1. low quartz (silica), interstitial oxygen next to oxygen-site sulfur, in its lowest form at each charge: r2SCAN (remark: the supercell may bias an open shell's anisotropy; not checked against measurements) lowest principal value of the elastic dipole (positive if it expands the crystal) (charge +1, Fermi level at the valence band top) 2.5 eV, middle principal value of the elastic dipole (positive if it expands the crystal) (charge +1, Fermi level at the valence band top) 7.4 eV, highest principal value of the elastic dipole (positive if it expands the crystal) (charge +1, Fermi level at the valence band top) 14.0 eV